gamma-NaAlO₂ | the relaxation of a second structure type (r2SCAN+rVV10) | calculated change of the functional's gap to the α-NaFeO2-type form 1.53 eV | change of volume to the α-NaFeO2-type form -24.2 %